| Crystal | Space group | Functional | Calculated least direct gap [eV] |
|---|---|---|---|
| monoclinic AcBMoO6 | P2_1, No. 4 | HSE | 5.59 |